First-principles data

According to rev-vdW-DF2, H$_{5}$As$_{2}$PO$_{10}$ in P-1 has an alloy formation enthalpy from the P-1 parent compounds H$_{5}$As$_{3}$O$_{10}$ and H$_{5}$P$_{3}$O$_{10}$ of 45.06 meV atom⁻¹.